{"formula": "TaNbNi", "sg": "#69", "xc": "SevenNet-l3i5 (machine-learned potential)", "lowest optical-branch frequency at the BZ center (negative for an imaginary mode) [1/cm]": 89.54}
{"formula": "TaPd6Sb", "sg": "#123", "xc": "DFT-HSE06", "remark": "without LO-TO splitting", "highest optical phonon frequency at Γ [1/cm]": 212}
{"formula": "CsTcF6", "sg": "#166", "xc": "DFT (LDA)", "density of states within about 0.2 eV of the Fermi energy [states/eV per atom]": 1.692}
{"formula": "MgZnPbVO6", "sg": "#146", "xc": "PET-OMat-S (machine-learned potential)", "mean atomic volume [Å³/atom]": 12.2}
{"formula": "C14H14N4O4", "sg": "#2", "case": "P = 1 GPa", "xc": "rVV10", "lowest optical-branch frequency at the BZ center (negative for an imaginary mode) [1/cm]": 77.77}
{"formula": "CsMg2Cd2As3", "sg": "#47", "xc": "DFT-PBEsol", "mean atomic volume [Å³/atom]": 26.6}
{"formula": "NbNi3", "sg": "#194", "xc": "SevenNet-0 (machine-learned potential)", "remark": "without LO-TO splitting", "highest optical phonon frequency at Γ [1/cm]": 253}
{"formula": "C32H30O8S2", "sg": "#2", "case": "P = 1.5 GPa", "xc": "PET-OMAD-S+D3(BJ) (machine-learned potential)", "lowest optical-branch frequency at the BZ center (negative for an imaginary mode) [1/cm]": 45.68}